Computed values

Calculations on ordered Sc0.5Ga0.5N in P4/nmm with DFT (r2SCAN) yield a formation energy of -1.2 eV per atom.
Calculations on VCuPd2 in I-4m2 with hybrid DFT (HSE06) yield a formation energy of -0.4 eV per atom.
Calculations on WNbSi in Fmmm with DFT (PBEsol) yield a formation energy of -0.4 eV per atom.
Calculations on HfZrSnC in P-6m2 with PET-OMAD-S (machine-learned potential) yield a formation energy of -0.9 eV per atom.